{"formula": "IGZO (InGaZnO4)", "sg": "P2/m, no. 10", "case": "substitutional F impurity at the O site adjacent to a substitutional W impurity at the In site, with its cations ordered, on the In site with 6 O neighbours at a mean 2.19 Å and the O site with 1 Ga + 3 In neighbours at a mean 2.15 Å, net spin 1 μB at charge +3 and 2 μB at charge +2", "xc": "HSE06", "remark": "the pair isn't bound at some charges", "mass-weighted displacement ΔQ between the charge states (+3/+2) [amu^½ Å]": 4.18, "largest displacement of an atom between the charge states (+3/+2) [Å]": 0.38}
{"formula": "a-Si:H (10% H, H12Si108 cell)", "case": "reaction Si-Si + H2S → Si-SH + H-Si of one molecule with one Si-Si bond, at one 2.29 Å bond picked as typical, with the attacked Si bonded to 1 H and 3 Si, and the leaving Si to 4 Si at angles of 103°, 113° and 123° to the bond", "xc": "PBE0-D3(BJ) on r2SCAN+rVV10 geometries", "remark": "the same calculation in r2SCAN+rVV10 missed its lab check on reaction energies; a learned potential made the glass; other bonds change too; some cells of the glass have a lower form; the attacked bond doesn't fully break", "reaction energy (from the free gas and the empty glass, negative if favourable) [eV]": 1.08}
{"formula": "ZrO2 + 12.5 at.% Al (cation basis), orthorhombic Pbca, antipolar, with 3.12% of O sites empty to balance the dopant charge", "case": "clamped to the polar phase's (001) plane at 0% biaxial strain, in its own lowest orientation, one quasi-random Zr28Al4O62 cell", "xc": "LDA", "remark": "not checked against measurements", "energy relative to the monoclinic film [meV per formula unit]": 51.5}
{"formula": "scandium trialuminide (Al3Sc)", "sg": "Pm-3m, no. 221", "case": "unsupported 0.71-nm-thick nanosheet with (111) faces, made, 3 atomic layers, 300 K, current along [10-1]", "xc": "PBEsol on rescaled r2SCAN geometries", "remark": "not checked against measurements; very sensitive to the Fermi level", "ballistic conductance per width [G₀/nm]": 2.53, "ballistic conductance per cross-sectional area [×10¹⁵ S/m²]": 0.278, "ratio to the bulk's ballistic conductance per area": 0.482, "ratio to the bulk's conductivity (at the same constant relaxation time)": 0.176}
{"formula": "amorphous In-Ga-Zn oxide (In:Ga:Zn = 1:3:6)", "case": "Ga atom (with a share of the trapped electrons; neighbours O at 1.88, 1.94, 1.98 and 2.15 Å; nearest metal In at 2.59 Å; 2.0 Å from the defect) at an O vacancy holding one H (charge -1; as H on metal; the missing O was bonded to 1 In, 1 Ga and 2 Zn; nearest metals Zn at 1.9 Å, Zn at 2.0 Å, Ga at 2.0 Å, In at 2.2 Å and Zn at 2.8 Å)", "xc": "r2SCAN", "remark": "a learned potential made the glass; it may ionize in a larger cell; metals trap two of the electrons, and in HSE06 such forms are almost never as stable as charge +1", "gain of s electrons in the atom's sphere (relative to the same atom without the defect)": 0.09}
{"formula": "tetragonal BaTiO3", "sg": "P4mm", "case": "Au on Ti's site", "xc": "G0W0@r2SCAN + r2SCAN relaxation energies", "remark": "the perfect host is probably unstable at 0 K; spin-orbit coupling matters here, and is left out; less sure for a partly filled d or f shell; the host's gap is unsure; not converged with the cell's size; not checked against measurements", "transition level above valence band (+1/-1) [eV]": 1.07, "transition level above valence band (-1/-2) [eV]": 2.11, "transition level above valence band (-2/-3) [eV]": 2.63}
{"formula": "beta-silicon nitride", "case": "Rh interstitial, charge -2, spin 1/2, about C3h symmetry, nucleus: Si with 4 N at 1.73 to 1.75 Å, 3.08 Å from the atom with the most spin, mean of 6 alike", "xc": "HSE06", "remark": "this charge is never the stable one", "net spin on the atom (in its Voronoi cell) [electrons]": 0.004}
{"formula": "amorphous Ga-Zn-O with Ga:Zn = 2:1", "case": "Zn atom (bonded to 4 O; 3.98 Å from the defect) at interstitial H (charge +1; as a hydroxyl; nearest metals Ga at 2.3 Å, Ga at 2.6 Å, Ga at 2.7 Å, Ga at 3.1 Å and Ga at 3.3 Å)", "xc": "r2SCAN", "remark": "such values missed their lab check; a learned potential made the glass; includes a lasting rearrangement of the glass; the sign means little, as η is near 1", "quadrupole coupling C_Q of ⁶⁷Zn [MHz]": -13.7, "field-gradient asymmetry η": 0.94}
{"formula": "RuAl", "sg": "Pm-3m", "case": "Y migration by the vacancy mechanism, on Al's site, paired with a vacancy of Al", "xc": "PBEsol on r2SCAN geometries", "remark": "the same calculation in r2SCAN missed its lab check; a structure wasn't relaxed in its final electronic state; an upper bound; the vacancy wasn't relaxed in its final electronic state", "activation energy of diffusion at a fixed vacancy concentration [eV]": 3.00}
{"formula": "the gas-phase abstraction Rh(EtCp)(cod) + OH → Rh(cyclo[CH2CH2CHCHCH2CHCHCH])(EtCp) + H2O", "case": "cod: 1,5-cyclooctadiene", "xc": "transition-state theory with Eckart tunneling on ωB97M-V//ωB97X-D3(BJ)", "remark": "not checked against measurements", "log10 of the rate constant in cm³ molecule⁻¹ s⁻¹ (100 °C, high-pressure limit)": -13.4, "log10 of the rate constant in cm³ molecule⁻¹ s⁻¹ (200 °C, high-pressure limit)": -13.3, "log10 of the rate constant in cm³ molecule⁻¹ s⁻¹ (300 °C, high-pressure limit)": -13.2, "log10 of the rate constant in cm³ molecule⁻¹ s⁻¹ (400 °C, high-pressure limit)": -13.1}
{"formula": "initially bare 4H-SiC(11-20), after adsorbing 7.5 I per nm²", "case": "reaction I(g) → I(surface), 1.07 nm² cell", "xc": "RPBE//r2SCAN+rVV10", "remark": "r2SCAN+rVV10 missed its lab check on metals", "mean reaction energy (from zero up to this coverage) [eV]": -1.50}
{"formula": "the aqueous cleavage of the Si-Si bond of SiH-Si at a corner of a ten-atom cage cut from silicon and capped with H, as on a (111) face (a cluster model of silicon) by water (helped by H3PO4)", "case": "3 further explicit waters, etchant at 1 mol/L, a second alternative to the lowest path found, direct path with no adduct", "xc": "ωB97M-V/SMD//B3LYP-D4", "remark": "this method missed its lab check", "Gibbs energy barrier at 25 °C (largest rise from the reactants or any minimum reached first) [kJ/mol]": 169.0}
{"formula": "o-hafnia", "sg": "Pca21, no. 29", "case": "substitutional C impurity at the O site adjacent to a substitutional Ta impurity at the Hf site, charge -3, at a 4-fold site of O, C1 symmetry, atom: the defect's C, with 1 Ta, 3 Hf and 1 O as neighbours", "xc": "r2SCAN", "on-site force constant (stiffest axis, with all other atoms held) [eV/Å²]": 30.1, "on-site force constant (middle axis, with all other atoms held) [eV/Å²]": 20.4, "on-site force constant (softest axis, with all other atoms held) [eV/Å²]": 18.3}
{"formula": "zinc-blende SiGe", "sg": "F-43m, no. 216", "case": "substitutional Cd impurity at the Si site, an ordered alloy, charge -1, spin 1/2, about Cs symmetry, nucleus: Si with 4 Ge at 2.38 to 2.41 Å, 6.24 Å from the atom with the most spin", "xc": "HSE06", "remark": "sensitive to the k-mesh; the isotropic part lacks core polarization", "isotropic ²⁹Si hyperfine coupling a [MHz]": -7.82, "axial ²⁹Si hyperfine coupling b (A∥ = a + 2b) [MHz]": -3.07}
{"formula": "molybdenum disilicide (MoSi2)", "sg": "I4/mmm, no. 139", "case": "unsupported 1.17-nm-thick nanosheet with (001) faces, made, 9 atomic layers, both faces Si-terminated and cut 1.29 Å above the next Mo layer, with 9.7 N atoms/nm² adsorbed in an ordered layer on the top face", "xc": "RPBE on rescaled r2SCAN geometries", "remark": "this method missed its lab check on elements' work functions", "work function (mean of the top and bottom faces) [eV]": 4.49}
{"formula": "HfO2 in the orthorhombic Pbcn structure with 6.25% Sn substitution on the cation sublattice", "case": "clamped to the polar phase's (111) plane at +2% biaxial strain, in its own lowest orientation, one quasi-random Hf30Sn2O64 cell", "xc": "PBEsol", "remark": "not checked against measurements", "energy relative to the polar Pca21 film [meV per formula unit]": 34.4}